Q: What does HSE give for N on C's site next to a vacancy of Si in 4H-SiC (P63mc) (4H polytype, charge -2, spin 1/2, on the hexagonal site of C and the quasi-cubic site of Si, about C1 symmetry, nucleus: C with 3 Si at 1.83 to 1.84 Å, with the most spin)?
A: The isotropic ¹³C hyperfine coupling a is 119 MHz, the axial ¹³C hyperfine coupling b (A∥ = a + 2b) is 59.7 MHz, the net spin on the atom (in its Voronoi cell) is 0.692 electrons, the net s spin on the atom (in its PAW sphere) is 0.028 electrons and the net p spin on the atom (in its PAW sphere) is 0.339 electrons.

Q: What does DD-PBE0 on HSE06 geometries give for a H$_{i}$ center in cubic diamond (carbon) (charge 0, spin 1/2, about D3d symmetry, nucleus: C with 4 C at 1.52 to 1.55 Å, 2.29 Å from the atom with the most spin, mean of 6 alike)?
A: The isotropic ¹³C hyperfine coupling a is 19.3 MHz, the axial ¹³C hyperfine coupling b (A∥ = a + 2b) is 1.71 MHz and the net spin on the atom (in its Voronoi cell) is 0.016 electrons.

Task: estimate the r²SCAN on HSE06 geometries result for the (C$_{Si}$ + S$_{Si}$) complex in diamond cubic silicon (#227) (charge +1, spin 1/2, about C3v symmetry, nucleus: C with 3 Si at 1.91 Å, part of the defect and with the most spin) (remark: sensitive to the k-mesh; rough, as it's sensitive to the k-mesh; in a test radical the isotropic part was over 25% off the all-electron value).
Answer: isotropic ¹³C hyperfine coupling a 114 MHz and axial ¹³C hyperfine coupling b (A∥ = a + 2b) 49.5 MHz